Calculated properties

Li2H4O2BrI (space group Pmm2) was studied in evGW@r2SCAN, where its theoretical lowest direct band-gap energy E_dir equals 7.211 eV. ordered In0.5Al0.5P0.75As0.25 (space group R3m) (uniaxial strain ∥ [0001]: +2%) was studied in DD-RSH-CAM, where its theoretical lowest direct band-gap energy E_dir equals 1.555 eV. Within r2SCAN meta-GGA, ScTiPt4Al2 (space group P4/mmm) (remark: without LO-TO splitting) is found to have an ω_max(Γ) of 310 cm^-1. Within HSE06 hybrid DFT, Ba2LaBiO6 (space group C2/m) (uniaxial strain ∥ [010]: -1.5%) is found to have a maximum first-shell La–neighbour separation r_max of 2.384 Å and an avg. transverse strain εT of 0.428 %. Within r2SCAN meta-GGA, LaLu3N2Se2F2 (space group Cm) is found to have a one-third of the trace of the high-frequency dielectric tensor of 5.564 and a mean long-wavelength refractive index of 2.359. WTa3 (space group Immm) was studied in DFT (PBEsol), where its mean atomic volume equals 17.0 A^3/atom. Pd4Ni (space group I4/mmm) was studied in DFT (PBEsol), where its lowest zone-center optical phonon frequency (negative if imaginary) equals 93.63 cm^-1. Within HSE06 hybrid DFT, In5GaAs6 (space group P31m) (on the lattice of In5GaP6) is found to have a theoretical lowest direct band-gap energy E_dir of 1.105 eV. Within DFT (PBEsol), B4NP2As (space group R3m) is found to have a lowest zone-center optical phonon frequency (negative if imaginary) of 124.2 cm^-1. Within DFT (PBEsol), NbV3C4 (space group Pm-3m) is found to have a mass per unit volume of 6.486 g/cc, a nearest-neighbor distance averaged over all atoms of 2.111 Å, a cell parameter a of 4.221 Å and a mean distance d_avg of the 6 nearest atoms from the Nb site of 2.111 Å. NaIF6 (space group R-3) was studied in r2SCAN meta-GGA, where its mean atomic volume equals 14.0 A^3/atom. Within r2SCAN meta-GGA, Y6NbS12 (space group R-3) is found to have a mean atomic volume of 23.5 A^3/atom. Within r2SCAN meta-GGA, Cu2CdCl4 (space group P-42m) (cell parameters taken from Cu2ZnCl4) is found to have a nearest-neighbor distance averaged over all atoms of 2.318 Å and a mean distance d_avg of the 4 nearest atoms from the Cd site of 2.459 Å. Nb2W (space group I4/mmm) was studied in r2SCAN meta-GGA, where its electron-phonon resistivity at 300 K equals 12.0 uOhm cm. LiHSe (space group Cc) (uniaxial strain ∥ [001]: +0.8%) was studied in optB88-vdW, where its mean atomic volume equals 18.2 A^3/atom. Within PBEsol+DMFT, Sr2CuO3 (space group Immm) is found to have a max. long-lived d moment (PM state) of 0.139 Bohr magnetons, a maximum equal-time d-shell moment of 0.760 Bohr magnetons and a quasiparticle mass enhancement of 1.616. Within DFT (PBEsol), Li3VS3Se (space group R3m) (remark: without LO-TO splitting) is found to have an ω_max(Γ) of 521 cm^-1. Within HSE06 hybrid DFT, ZrAuGe2 (space group P4/nmm) is found to have a bulk modulus B of 127 GPa. WPtCd (space group P4/nmm) was studied in SG4, where its density of states within about 0.2 eV of the Fermi energy equals 0.438 states/eV per atom. Cr5Al4Si (space group P4/mmm) was studied in DFT (PBEsol), where its elastic stiffness coefficient c13 equals 97.78 GPa, its elastic stiffness coefficient c33 equals 221.4 GPa, its elastic stiffness coefficient c44 equals 115.4 GPa, its maximum local spin moment equals 2.455 Bohr magnetons, its Poisson's ratio (Voigt–Reuss–Hill average) equals 0.237 and its longitudinal wave speed cL in a polycrystal equals 7.226 km s⁻¹. RuPt (space group P4/mmm) was studied in PET-OMAD-S (machine-learned potential), where its Voigt–Reuss–Hill shear modulus equals 162.6 GPa, its VRH Young's modulus equals 413.3 GPa, its Γ-point frequency of the computational cell's topmost phonon branch equals 206.4 cm^-1, its ΔH_mix from the Fm-3m end members Pt and Ru equals 23.59 meV per atom, its Poisson's ratio (Voigt–Reuss–Hill average) equals 0.271 and its longitudinal wave speed cL in a polycrystal equals 5.454 km s⁻¹. Ti2CuB2 (space group P4/mbm) was studied in r2SCAN meta-GGA, where its formation energy per atom equals -0.63 eV per atom. Within MACE-MPA-0 (machine-learned potential), Fe3GaSn2 (space group P6/mmm) is found to have a Voigt–Reuss–Hill shear modulus of 56.13 GPa, a VRH Young's modulus of 143.1 GPa, an elastic stiffness coefficient c11 of 183.4 GPa, an elastic stiffness coefficient c12 of 84.95 GPa, an elastic stiffness coefficient c13 of 46.63 GPa and an elastic stiffness coefficient c33 of 230.6 GPa. AcSBr (space group P4/nmm) was studied in r2SCANh, where its theoretical lowest direct band-gap energy E_dir equals 4.512 eV. IrRuSi2 (space group Pmn21) was studied in PBEsol+DMFT, where its theoretical electronic band gap equals 0.00 eV. Within DFT (PBEsol), B8P5Sb3 (space group Pm) is found to have a bulk modulus B of 140 GPa. Within DFT-LDA, Zr2Ag3 (space group P4/nmm) (+1% biaxial strain in the (100) plane) is found to have a density of states within about 0.2 eV of the Fermi energy of 0.618 states/eV per atom. Within HSE06 hybrid DFT, Cs3ClBr2 (space group P-3m1) is found to have a formation energy per atom of -2.01 eV per atom. IrPt2Ni (space group Pmmm) was studied in HSE06 hybrid DFT (remark: doubtful), where its formation energy per atom equals -0.10 eV per atom. Within HISS, ScPd2Si2 (space group I4/mmm) (remark: without LO-TO splitting) is found to have an ω_max(Γ) of 512 cm^-1. Within HISS, Ca3Zn2Ga (space group P4/mmm) (biaxially strained by -1% in the (100) plane) is found to have a density of states within about 0.2 eV of the Fermi energy of 0.470 states/eV per atom. Within AM05, AlB3As4 (space group R3m) (at 5 GPa) is found to have a density of states within about 0.2 eV of the Fermi energy of 0.119 states/eV per atom.